First-principles data

Calculations on MgZnO2 (Pmc21) with Ce on 6.25% of the Mg sites (1.3×10²¹ cm⁻³) (ordered alloy, periodic array of neutral dopants, at the undoped r2SCAN lattice, no spin-orbit coupling) with TASK on r2SCAN geometries (remark: not checked against measurements) yield a mean energy of the lowest majority-spin Ce f level in the conduction band (above the valence band edge) of 4.14 eV, a bottom of the lowest majority-spin Ce f level in the conduction band (above the valence band edge) of 4.14 eV, a top of the lowest majority-spin Ce f level in the conduction band (above the valence band edge) of 4.14 eV, a filling of the lowest majority-spin Ce f level in the conduction band of 100 % and a share on Ce of the lowest majority-spin Ce f level in the conduction band of 99 %.